First-principles data

- wurtzite GaN [P63mc], Fe on Ga's site next to S on N's site, charge 0, spin 2, about Cs symmetry, nucleus: S with 3 Ga at 2.23 to 2.24 Å and 1 Fe at 2.29 Å, part of the defect, 2.29 Å from the atom with the most spin: DFT-HSE06 ³³S NQCC 6.12 MHz, electric field gradient asymmetry parameter 0.04, N↑ − N↓ in the atom's Voronoi cell 0.054 electrons, integrated s spin density inside the atomic PAW sphere 0.009 electrons, atomic p spin population ρ$_{p}$ (PAW sphere) 0.021 electrons, N$_{d}$↑ − N$_{d}$↓ in the atom's PAW sphere 0.004 electrons